DFT results

a free-standing (-111) film of 5 cation layers cut from monoclinic (P21/c) HfO2 (at +3% biaxial strain, bare) was studied in one-shot HSE06 on r2SCAN+rVV10 orbitals and geometries (remark: not checked against measurements; the k-mesh can miss a band edge), where its bulk-referenced electron affinity (average of the two surfaces) equals 1.99 eV.